[r²SCAN] LuZnSi (space group P-6m2): r2SCAN resistivity of a square wire of width 8 nm at 300 K = 30.4 μΩ cm